DFT results

| Crystal | Symmetry | Case | Theory | Surface energy per unit area [J/m²] |
|---|---|---|---|---|
| PrAsO3 | P21/m | (001) surface | r2SCAN meta-GGA | 0.6 |
| Ti2SiC MAX phase(10-10) surface | - | - | r2SCAN meta-GGA | 1.9 |